First-principles data

* orthorhombic GeClF (Pnma): r²SCAN calculated VBM–CBM gap 3.25 eV